Simulation summary

Calculations on interstitial Cu near the interface of amorphous Al2O3 on amorphous InGaZn4O7 (1.8 Å into the amorphous Al2O3 from interface 1, bonded to 4 O at charge +3, bonded to 4 O at charge +1) with r²SCAN (remark: one site in one model; shallow levels aren't counted) yield a q for E_VBM ≤ E_F ≤ E_CBM in a-InGaZn4O7 of 2 e.